Simulation summary

formula	symmetry	system	theory	remark	surface energy [J/m2]
Sr$_{6}$Nb$_{2}$O$_{11}$(1-21) surface	P1	-	DFT-r2SCAN	-	1.00
EuY$_{2}$O$_{4}$(111) surface	Fd-3m	-	DFT-r2SCAN	may be polar	1.37
BaAu$_{3}$Cd$_{2}$(021) surface	Cmcm	-	DFT-r2SCAN	-	0.71
MgHgZn$_{2}$Se$_{4}$(103) surface	I-42m	-	r²SCAN+rVV10	-	0.59
BaZrTe$_{3}$(102) surface	Pnma	-	DFT-r2SCAN	-	0.34
Y4IrIn	F-43m	(111) surface	DFT-r2SCAN	-	1.08
Ag$_{2}$B$_{2}$Te$_{3}$Se(30-1) surface	C2	-	DFT-r2SCAN	-	0.25
Ta2Ni3Si	P63/mmc	(11-20) surface	DFT-r2SCAN	-	2.64
TiCoGa$_{5}$(100) surface	P4/mmm	spin polarisation off	DFT-r2SCAN	-	1.15
FeIn2S4	P-3m1	(0001) surface	r²SCAN+rVV10	-	0.13
pentaniobium trisilicide(211) surface	I4/mcm	-	DFT-r2SCAN	-	2.45
CuSn$_{2}$Sb$_{3}$(100) surface	Cc	-	r²SCAN+rVV10	-	0.61
Ta$_{3}$Be$_{2}$(110) surface	P4/mbm	-	DFT-r2SCAN	-	2.97
T2-molybdenum borosilicide(111) surface	-	-	DFT-r2SCAN	-	3.03
Rb$_{4}$P$_{2}$Se$_{9}$(001) surface	C2/c	-	r²SCAN+rVV10	-	0.28
CaZn$_{2}$(121) surface	Imma	-	DFT-r2SCAN	-	0.89
BaSr$_{3}$Zr$_{4}$O$_{12}$(10-1) surface	Pm	-	DFT-r2SCAN	-	1.21
TiNbC2	R-3m	(10-14) surface	DFT-r2SCAN	-	1.61
Rb2InAlF6	Fm-3m	(100) surface	DFT-r2SCAN	perhaps lowered by a distortion	0.20
La$_{2}$Y$_{2}$O(111) surface	P4/mmm	-	r²SCAN+rVV10	-	1.15
ScTi$_{2}$N$_{2}$(001) surface	Immm	-	DFT-r2SCAN	-	2.06
monoclinic scandium oxyfluoride(100) surface	P2$_{1}$/c	-	DFT-r2SCAN	-	0.86
Rb2Cr2O7	C2/c	(010) surface, no spin	DFT-r2SCAN	-	0.18
Ti$_{4}$V$_{3}$Mn$_{5}$(311) surface	Amm2	-	DFT-r2SCAN	-	2.31